DFT results

Formula  Space group  System  Functional  Remark  Result
polar orthorhombic (Pca21) ZrO<sub>2</sub> with Y on 12.5% of the cation sites and Ta on 12.5% of the cation sites  -  stress-free, one quasi-random Zr24Y4Ta4O64 cell  r2SCAN+rVV10  -  mean Bader charge of Y 2.25 e; mean Bader charge of Zr 2.69 e; mean Bader charge of Ta 3.03 e; mean Bader charge of O -1.34 e
gaseous IrI(CO)2⁺  -  doublet, cation of: dicarbonyliodoiridium  ωB97X-D3(BJ)  -  Ir-I distance 2.464 Å; shortest Ir-C distance (center to ligand) 1.834 Å; longest Ir-C distance (center to ligand) 1.953 Å; C-Ir-C angle 90 degrees; smallest C-Ir-I angle 100 degrees; largest C-Ir-I angle 152 degrees
Si-N cleavage reaction in the SiN_x wet etch by aqueous H<sub>3</sub>PO<sub>4</sub> (model cluster Si(NH<sub>2</sub>)F<sub>2</sub>-NHSiH<sub>3</sub>)  -  3 further explicit waters, etchant at 1 mol/L, associative path  ωB97M-V/SMD//B3LYP-D4  this method missed its lab check  Gibbs energy of the fifth transition state relative to the separated reactants (Si-N breaks, 25 °C) -27.0 kJ/mol; Gibbs energy of the product complex relative to the separated reactants (25 °C) -61.9 kJ/mol
(110) surface of NiAl with 6.5 terrace Cl per nm²  -  etch step *NiCl + *Cl → NiCl2(g) (the Ni is an adatom, and takes Cl from the terrace), 0.92 nm² cell  RPBE//r2SCAN+rVV10  not checked against measurements; the open-shell product is less sure  reaction energy (to the separated products) 1.48 eV
clean Ir(111)  -  B atom (bonded to 3 Cl, and to Ir of the surface) of intact adsorbed BCl3, coverage 0.98 per nm²  RPBE ΔSCF on r2SCAN+rVV10 geometries  its lab check passed, but had no case like this; at best metastable, as a reacted form is lower  core-level B 1s binding energy (from the Fermi level, calibrated to one measured line) 191.11 eV
elementary step cyclo[CH(SiCl)CHCHCHCH]_ads → Cp_ads + SiCl_ads at the silicon-terminated Mo<sub>3</sub>Si(110) surface  -  -  rev-vdW-DF2  the barrier may be far too high, as the path may not begin at the reactant's lowest pose  Si-C distance in the transition state (breaking bond) 3.15 Å; magnitude of the transition state's imaginary frequency (rigid slab) 69 cm-1; net Bader charge on the adsorbate in the transition state -0.63 e; zero-point correction to the forward barrier 0.03 eV
gaseous SiH(NH2)3  -  name: triaminosilane  binary-encounter-Bethe (BEB) theory on Hartree-Fock orbitals with an ωB97M-V threshold  not checked against measurements  total electron-impact ionization cross section at 70 eV 10.9 Å²; total electron-impact ionization cross section at 100 eV 10.7 Å²; total electron-impact ionization cross section at 200 eV 8.52 Å²; total electron-impact ionization cross section at 500 eV 5.02 Å²; total electron-impact ionization cross section at 1000 eV 3.04 Å²
Bi substituting for Al at the Σ5 (210)[001] symmetric tilt grain boundary in fcc Al  -  one Bi atom per 0.18 nm² of boundary, pulled along its normal at 0 K with the lateral lattice held, 32-site bicrystal 4.0 Å across at its narrowest with boundaries 15 Å apart, strain counted from the clean bicrystal's length, tension positive  DFT-PBEsol  not fully relaxed; a rearranged structure's, as it has already given way in part  normal stress (at 21% strain) 3.9 GPa
single gas-phase pair of neutral C and Bi atoms  -  lowest electronic state found, relative to the separate atoms  scalar-relativistic Hartree-Fock  not checked against measurements; lacks spin-orbit coupling, which matters here  interaction energy (0.8 Å apart) 173.5 eV; interaction energy (0.9 Å apart) 110.5 eV; interaction energy (1 Å apart) 71.52 eV; interaction energy (1.1 Å apart) 46.44 eV; interaction energy (1.2 Å apart) 29.80 eV; interaction energy (1.3 Å apart) 18.64 eV
TiN(001)/amorphous HfO<sub>2</sub>/TiN(001) with an excess of 5.2 O atoms nm⁻²  -  Hf atom (bonded to 7 O at 2.07 to 2.48 Å and 1 Cl at 2.76 Å; bonded to the added Cl; 3.4 Å into the amorphous HfO2 from the electrode's outer plane) at Cl on O's site (2.3 Å into the amorphous HfO2 from the electrode's outer plane) in a stack  DFT (r2SCAN)  one small model of the interface; the stack has a lower, rebuilt form  Bader charge of Hf (ground state) 2.72 e; gain of electrons on the atom with a core hole (in the bands within about 1 eV of the Fermi level) 0.34
amorphous ternary oxide containing indium and zinc in a mole ratio of 2 to 1  -  Zn atom (bonded to 4 O; 3.13 Å from the defect) at interstitial H (charge +1; as a hydroxyl; nearest metals Zn at 2.4 Å, Zn at 2.5 Å, In at 2.6 Å, In at 2.7 Å and In at 2.9 Å)  LAK on r2SCAN geometries  such values missed their lab check; a learned potential made the glass  quadrupole coupling C_Q of ⁶⁷Zn 17.5 MHz
alpha-quartz SiO2  P3221  interstitial H next to interstitial O, charge 0, C1 symmetry, local vibrational mode: the highest of 2, mainly a stretch of O-H  RPBE at r2SCAN's lattice  -  harmonic wavenumber 3468 cm-1